Zn8S7Se [P3m1] (at 20 GPa) was studied in mBJ, where its hole mass (harmonic mean over directions) equals 0.529 m_e.
In the lab, unstrained MgO (periclase, Fm-3m) shows a bulk modulus of 162.2 GPa (adiabatic, ultrasonic). Within LDA, B4 magnesium oxide (same cell size and shape as ZnO) is found to have a bulk modulus of 136 GPa.
Within GLLB-SC, trigonal HfSnO4 (hafnium tin oxide) [P-3m1] (-2% biaxial strain parallel to (0001)) is found to have a theoretical band gap of 4.84 eV.
Within PBEsol, a 2D slab of SnS (tin monosulfide) is found to have a hole mass (harmonic mean over directions) of 0.158 m_e.
monoclinic In2GaAlN4 (indium gallium aluminum nitride) [Pm] was studied in PET-OMAD-S (machine-learned potential), where its volume equals 13.0 Å³ per atom.
Within LDA, hexagonal ordered Sn0.5Ge0.5 [P63/mmc] is found to have a density of states at the Fermi level of 0.533 states/eV per atom and an energy relative to the zinc blende structure of 128.4 meV/atom.
Within GLLB-SC, monoclinic HfO2 (hafnium oxide) [C2/m] (-0.8% biaxial strain parallel to (100)) is found to have an electron effective mass of 2.46 electron masses.
Within PBE, hexagonal NiAl (nickel monoaluminide) [P-6m2] (same cell size and shape as AgAl) is found to have a resistivity times mean free path, ρλ (mean over directions) of 11.39 10⁻¹⁶ Ω m², a resistivity times mean free path, ρλ (in the basal plane) of 14.54 10⁻¹⁶ Ω m² and a resistivity times mean free path, ρλ (along c) of 7.943 10⁻¹⁶ Ω m².
Within vdW-DF-cx, theta-CuGa2 [P4/mmm] (-1.5% biaxial strain in the (001) plane) (remark: without LO-TO splitting) is found to have a highest zone-center phonon of 243 cm⁻¹.
Within PBE, rhombohedral ordered CdS0.5Te0.5 [R3m] is found to have a shear modulus (Hill average) of 14.25 GPa, a Young's modulus (Hill average) of 38.30 GPa, an elastic constant C11 of 63.58 GPa, an elastic constant C12 of 30.11 GPa, an elastic constant C13 of 27.41 GPa and an elastic constant C33 of 70.72 GPa.
trigonal HfTa3Nb2N6 (hafnium tantalum niobium nitride) [P3m1] (same cell size and shape as HfZr3Nb2N6) was studied in r2SCAN+SOC, where its density of states within about 0.4 eV of the Fermi level equals 0.409 states/eV per atom.
Within PBE, trigonal Sn3Se2Te [P-3m1] (remark: doubtful) is found to have a shear modulus (Hill average) of 28.90 GPa, a Young's modulus (Hill average) of 71.86 GPa, an elastic constant C11 of 83.54 GPa, an elastic constant C12 of 23.17 GPa, an elastic constant C13 of 34.22 GPa and an elastic constant C33 of 69.45 GPa.